Computed values

With DD-PBE0 on HSE06 geometries, we obtain for a Si-for-Hf substitution adjacent to a W-for-Hf substitution in monoclinic HfO2 (space group P21/c, monoclinic) (charge -2, spin 1, about C1 symmetry, nucleus: O with 3 Hf at 2.07 to 2.12 Å, 3.84 Å from the atom with the most spin) (remark: may be spin-contaminated) an isotropic ¹⁷O hyperfine coupling a of 22.9 MHz, an axial ¹⁷O hyperfine coupling b (A∥ = a + 2b) of 2.49 MHz, a quadrupole coupling eQVzz/h of ¹⁷O of 0.91 MHz and a net spin on the atom (in its Voronoi cell) of -0.052 electrons.
Calculations on a Ti-for-Zr substitution adjacent to an O vacancy in monoclinic ZrO2 (space group P21/c, monoclinic) (charge +1, spin 1/2, on the O site with 3 Zr at a mean 2.09 Å, about C1 symmetry, nucleus: O with 1 Ti at 2.12 Å and 3 Zr at 2.14 to 2.25 Å, 2.12 Å from the atom with the most spin) with HSE06 yield an isotropic ¹⁷O hyperfine coupling a of -4.02 MHz, an axial ¹⁷O hyperfine coupling b (A∥ = a + 2b) of -2.80 MHz, a quadrupole coupling eQVzz/h of ¹⁷O of 0.44 MHz, a field-gradient asymmetry η of 0.69, a net spin on the atom (in its Voronoi cell) of 0.017 electrons and a net p spin on the atom (in its PAW sphere) of 0.005 electrons.
Calculations on an Al vacancy adjacent to H in an interstitial position in theta-Al2O3 (space group C2/m, monoclinic) (charge 0, spin 1, on the Al site with 4 O at a mean 1.77 Å, about C1 symmetry, nucleus: O with 4 Al at 1.80 to 2.03 Å, 2.64 Å from the atom with the most spin) with r2SCAN on HSE06 geometries (remark: in a test radical the isotropic part was over 25% off the all-electron value) yield an isotropic ¹⁷O hyperfine coupling a of -4.13 MHz and an axial ¹⁷O hyperfine coupling b (A∥ = a + 2b) of -3.30 MHz.